DFT results

Crystal & Symmetry & Theory & RbLiH2Cl4–RbLiH2Br4 mixing energy (I222 endmembers as reference) [meV/atom] \\
\hline
RbLiH2Br2Cl2 & C2 & revM06 & -23.21 \\